Calculated properties

Compound	Space group	Method	Elastic shear modulus [GPa]	Elastic modulus [GPa]	Poisson's coefficient ν	Volumetric mass density [g/cc]	Incompressibility K [GPa]	A^U
CrFePd4	P4/mmm	r2SCAN meta-GGA	65.6	174	0.33	10.3	167	0.80